Calculated properties

compound & space group & functional & result \\
\hline
Zr$_{5}$Sn$_{3}$O & No. 193 & GGA-PBEsol & mean atomic volume 19 Å³ per atom \\
Pt$_{5}$InP & No. 123 & r²SCAN+rVV10 & magnetic moment 0.0 μ_B/atom \\
Cd2SeS & P-4m2 & HSE06+D3 & formation energy from the elements -0.7 eV per atom \\
TiNbIr$_{2}$ & No. 123 & r²SCAN & mean atomic volume 15 Å³ per atom \\